DFT results

| Crystal | System | Functional | Remark | Result |
|---|---|---|---|---|
| excess oxygen atom in a-Ni50Ta50 | one cell, migration-limiting saddle on the easiest endless route, neighbours Ni 1.94 Å, Ta 1.98 Å, Ta 2.00 Å, zero-point energy not included | RPBE on rescaled r²SCAN geometries | not checked against measurements; for H in metallic glasses such barriers are mostly above the measured ones; a learned potential made the glass | activation energy for permeation per atom relative to triplet O2 gas -1.47 eV; diffusivity activation energy (E_a) 1.78 eV |
| α-cristobalite SiO2 (101) with silanol number α_OH = 4.9 nm⁻² (single silanols) | surface O atom (bonded to Si, and to Al of the adsorbate; 0.3 Å below the adsorbate-free surface's top heavy atom) beside the adsorbed product of the step O-AlEt2* + O3 → O-AlEt(CH2CH2-OOOH)* (earlier: AlEt3 monomer binds at O-H and loses Et as C2H6), surface concentration Γ = 0.61 nm⁻² | r²SCAN+rVV10 | the product may have lower forms | d(O–Si) 1.59 angstrom; d(O–Al_ads) 1.75 angstrom |